Simulation summary

Calculations on cubic Mn₂CoGe (F4̄3m, No. 216) (-3% biaxial strain parallel to (001), zero out-of-plane strain) with r²SCAN yield a shortest distance from Mn to its first shell of neighbours of 2.526 Å and a longest distance from Mn to its first shell of neighbours of 2.526 Å.